First-principles data

Calculations on a (11-20)-oriented Cs2PdC2 surface [P-3m1] (film 8.6 angstroms in thickness) with PBE yield an ionisation energy of 2.42 eV. Calculations on a (010)-oriented Na3In2CoO6 surface [C2/m] (film 14.1 angstroms in thickness) with LDA yield an ionisation energy of 4.04 eV. Calculations on a two-dimensional structure of Hf2ZrS6 with PBEsol yield an ionisation energy of 6.31 eV. Calculations on a (11-20)-oriented InAl4P2As3 surface [R3m] (film 6.0 angstroms in thickness) with PBEsol yield an ionisation energy of 5.40 eV.